Computed values

Cd₂Ti₃B₄ [P3̄m1, No. 164] / r²SCAN+rVV10 / calculated E_gap 0.00 eV
lanthanum lutetium oxide [R3̄, No. 148], no spin / HSE06 hybrid DFT / ΔH_f -3.55 eV per atom
Cu₅La₄Sr₆Ba₁₀O₁₀N₁₀ [Immm, No. 71] / DFT (PBEsol) / ΔH_f -1.58 eV per atom
SnZrO₄ [P2/c, No. 13] / HSE06 hybrid DFT / calculated minimum direct band gap 5.42 eV
Ba2PdH4 [P21/c], neutral Ba vacancy / r²SCAN+rVV10 / M_tot(with vacancy) − M_tot(pristine) 0.00 μ_B
Bi₃GdO₆ [Ia3̄, No. 206] / r2SCAN meta-GGA / mean atomic volume 16.7 Å3/atom
GaEu₃O [I4/mcm, No. 140] / r2SCAN meta-GGA / total DOS at the Fermi energy 1.17 per eV per atom
Pb₄InLaNa₂ [I4/mmm, No. 139] / r²SCAN+rVV10 / mean atomic volume 28.3 Å3/atom